Computed values

MnNbP2 (space group P-3m1) was studied in BLYP, where its D(E) averaged from about 0.4 eV below to about 0.4 eV above EF equals 0.644 states/eV per atom, its DOS spin polarization near EF equals -17.72 % and its highest spin magnetic moment among all atomic sites equals 2.003 Bohr magnetons.

Within r2SCAN meta-GGA, Ga replacing Si (Ga_Si) (site 4 of 4) in C5 Mo1 Si4 (space group P3m1) (1 in 16) is found to have a D(E) averaged from about 0.4 eV below to about 0.4 eV above EF of 0.144 states/eV per atom.

Within DFT (PBE), B2 AuZn (space group Pm3̄m) is found to have a D(E) averaged from about 0.4 eV below to about 0.4 eV above EF of 0.249 states/eV per atom.

Neutral Cl on the C site (Cl_C) in C1 Cl1 Ga1 (space group P3̄m1) (24-atom cell) was studied in DFT-LDA, where its D(E) averaged from about 0.4 eV below to about 0.4 eV above EF equals 0.107 states/eV per atom.

Within r2SCAN meta-GGA, Ag replacing Au (Ag_Au) (next to 1 Au, 4 Cu and 5 In) in Au3 Cu1 In2 (space group P4mm) (1 in 12) is found to have a D(E) averaged from about 0.4 eV below to about 0.4 eV above EF of 0.293 states/eV per atom.

Within DFT (PBE), Al2 Ni1 Ru1 (space group Fm3̄m) is found to have a D(E) averaged from about 0.4 eV below to about 0.4 eV above EF of 0.363 states/eV per atom.

Within rSCAN, C1 Ge1 Si2 (space group R3m) is found to have a D(E) averaged from about 0.4 eV below to about 0.4 eV above EF of 0.079 states/eV per atom.

Hf2Nb4B3C2 (space group C2) was studied in DFT (PBEsol), where its D(E) averaged from about 0.4 eV below to about 0.4 eV above EF equals 0.367 states/eV per atom.